Calculated properties

thermal MoSi2 ALD on the Si termination of hexagonal MoSi2(10-11) with Mo(CO)6 in the first half-cycle and SiH3CH3 in the second, doses: 10 Pa for 2 s then 100 Pa for 10 s, with 5 s purges / a mean-field microkinetic model on rev-vdW-DF2 (worse than guessing on published processes) (remark: this model missed its lab check; the model has no sink for the precursor's carbon, so any that stays limits growth; saturation is unsure, as dense layers rebuild the surface; no growth of MoSi2, with solid C favoured; that may be false, as this functional puts deposition too far uphill) / net Mo growth per cycle (300 °C): 0.00 atoms/nm² / net Si growth per cycle (300 °C): 0.00 atoms/nm² / net Mo growth per cycle (400 °C): 0.00 atoms/nm² / net Si growth per cycle (400 °C): 0.00 atoms/nm²
molybdenum thermal ALD on the Mo(111) surface by alternating MoF6 and SiH4 pulses, doses: 10 Pa for 2 s then 100 Pa for 10 s, with 5 s purges / a mean-field microkinetic model on RPBE//rev-vdW-DF2 (worse than guessing on published processes) (remark: this model missed its lab check; some by-products' volatility is assumed; saturation is unsure, as dense layers rebuild the surface; self-limited growth, with solid MoSi2 favoured) / net Mo growth per cycle (200 °C): 4.3 atoms/nm²
thermal ALD of Mo5Si3 on Si-terminated Mo5Si3(110) from MoF6, then SiH3CH3, doses: 10 Pa for 2 s then 100 Pa for 10 s, with 5 s purges / a mean-field microkinetic model on RPBE//rev-vdW-DF2 (worse than guessing on published processes) (remark: this model missed its lab check; saturation is unsure, as dense layers rebuild the surface; no growth of Mo5Si3, with solid C favoured; that may be false, as this functional puts deposition too far uphill) / net Mo growth per cycle (100 °C): 0.00 atoms/nm² / net Si growth per cycle (100 °C): 0.00 atoms/nm² / net Mo growth per cycle (200 °C): 0.00 atoms/nm² / net Si growth per cycle (200 °C): 0.00 atoms/nm² / net Mo growth per cycle (300 °C): 0.00 atoms/nm² / net Si growth per cycle (300 °C): 0.00 atoms/nm²